DFT results

- YPdAuAg (space group I4̄m2, no. 119): HSE06 hybrid DFT density of states within about 0.2 eV of the Fermi energy 0.405 states/eV per atom, Fermi velocity averaged over the Fermi surface 5.709 10⁵ m/s
- SrScSb (space group P4/nmm): GAM formation energy from the elements -0.44 eV per atom